LAK + Landauer transport run on Al at the Σ19 (331)[1-10] symmetric tilt grain boundary in fcc Cu, Cu-site substitution, solute areal density 3.59 nm⁻² (remark: the same calculation in r2SCAN missed its lab check on pure metals' clean boundaries; may not be converged) finished: excess specific resistance relative to the clean boundary = 0.091 fΩ m², RA product = 0.355 fΩ m², average electron reflection coefficient = 29.1 %, specific Landauer conductance (per unit area) = 0.8188 ×10¹⁵ S/m²